With GGA-PBEsol, we obtain for a Ti vacancy in a stack of monoclinic HfO2(010) between TiN(001) electrodes (4.2 Å inside the electrode from interface 1, at a site bonded to 6 N, 9.4×10¹³ per cm²) (remark: one site in one model; not checked against measurements) a formation energy at the electrode's Fermi level (against hcp Ti) of 3.92 eV.